Simulation summary

In<sub>2</sub>Se<sub>5</sub> (space group I4/m), (100) slab, 7.3 Å slab
functional: BLYP+D3
E<sub>vac</sub> − E<sub>VBM</sub>: 5.50 eV

LaSc<sub>3</sub>Al<sub>8</sub> (space group P3m1), Nb replacing Sc (Nb<sub>Sc</sub>) (next to 12 Al, 1 La and 3 Sc), substituted fraction x = 1/9
functional: r2SCAN meta-GGA
density of states within about 0.4 eV of the Fermi energy: 0.505 states/eV per atom

ordered Hf<sub>0.25</sub>Zr<sub>0.75</sub>SSe (space group P1), neutral missing Se atom (v<sub>Se</sub>) (site 4 of 4), 24-atom supercell
functional: M11
remark: doubtful: the moment doesn't fit the electron count, so bands are partly filled on this k-mesh
computed maximum gap around the Fermi energy: 1.018 eV
computed electronic gap between occupied and empty levels: 0.000 eV
net spin magnetization integrated over the cell: 1.5 μ_B
largest atomic spin magnetic moment: 0.267 μ_B

BeCu<sub>2</sub>I<sub>4</sub> (space group I-42m)
functional: WC
computed band gap: 2.05 eV

Nb3Mo3CuAl (space group R3)
functional: vdW-DF-cx
density of states within about 0.4 eV of the Fermi energy: 1.098 states/eV per atom

FePt3 (space group P63/mmc)
functional: HSE06 hybrid DFT
remark: doubtful
spin polarization P close to the Fermi level: -22.79 %

AgZn<sub>2</sub>GaS<sub>4</sub> (space group I-42m)
functional: DFT (PBEsol)
atomic volume: 20.1 Å3/atom

ordered Hf<sub>2.5</sub>Zr<sub>0.5</sub>O (space group C2)
functional: r2SCAN meta-GGA
density of states within about 0.4 eV of the Fermi energy: 0.522 states/eV per atom
energy relative to the composition-weighted average of Zr<sub>3</sub>O and Hf<sub>3</sub>O in their P6322 forms: 0.853 meV per atom

ordered Sn<sub>1.5</sub>Si<sub>2.5</sub>GeC<sub>3</sub> (space group P1), N replacing C (N<sub>C</sub>) (site 4 of 6), substituted fraction x = 1/12
functional: r2SCAN meta-GGA
remark: doubtful: it includes the strain energy of another functional's geometry
substitution energy: -0.60 eV

SrCa<sub>5</sub>Ag<sub>6</sub> (space group P2/m), neutral Sr on the Ca site (Sr<sub>Ca</sub>) (site 3 of 3), 24-atom supercell
functional: DFT (PBEsol)
density of states within about 0.4 eV of the Fermi energy: 0.674 states/eV per atom

SrPd<sub>2</sub>Au<sub>4</sub> (space group I4/mmm)
functional: DFT (PBEsol)
density of states within about 0.2 eV of the Fermi energy: 0.368 states/eV per atom
G<sub>VRH</sub>: 39.31 GPa
Hill Young's modulus E<sub>H</sub>: 107.0 GPa
second-order elastic constant C<sub>11</sub>: 171.7 GPa
second-order elastic constant C<sub>12</sub>: 127.4 GPa
second-order elastic constant C<sub>13</sub>: 84.80 GPa

AgCu<sub>2</sub>GaS<sub>4</sub> (space group Pmn2<sub>1</sub>), neutral missing Ga atom (v<sub>Ga</sub>), 32-atom supercell, referenced to the pure elements
functional: HSE06 hybrid DFT
remark: doubtful: it includes the strain energy of another functional's geometry
E<sub>form</sub>: 3.81 eV